DFT results

We ran DFT-PBE on Ga4PAs3 (Cm) and found that its volume per atom is 23.0 Å³/atom.
When CdCl₂ (R3̄m, #166) is calculated with SevenNet-0+D3(BJ) (machine-learned potential), the heat of formation is -1.25 eV atom⁻¹. In the lab, it shows a formation enthalpy of -391.5 kJ/mol (298 K).
We ran DFT-r2SCAN on AlB2-type NbB₂(101̄1) surface (P6/mmm, #191) (t_film = 12.5 Å) and found that its density of states within about 0.2 eV of the Fermi energy is 0.253 states/eV per atom.
We ran rSCAN on a substitutional Hf atom in bcc Ta (6.25% Hf doping) and found that its density of states within about 0.4 eV of the Fermi energy is 1.276 states/eV per atom.
When a neutral O vacancy in BiBa₂SbO₄Cl₂ (Amm2, #38) (30-atom cell, chemical potentials of the pure elements) is calculated with r2SCAN+D4, the ΔE_f is 4.14 eV.
We ran DFT-PBE on orthorhombic MnP(001) surface (t_film = 8.8 Å) and found that its total magnetic moment per atom is 0.91 μ_B/atom.
When InGa2AlO6 (R3) is calculated with DFT-HSE06, the calculated band gap is 4.73 eV.
We ran DFT-PBEsol on Co₂TiZrSb₂ (P4̄m2, #115) and found that its CBM effective mass is 1.87 mₑ.